Computed values

crystal  symmetry  system  functional  average nearest-neighbor distance [angstrom]  average distance from the Au site to its 12 nearest neighbors [angstrom]
CoAu₃  Pm-3m, no. 221  same cell size and shape as CoPt₃  DFT (r2SCAN)  2.737  2.737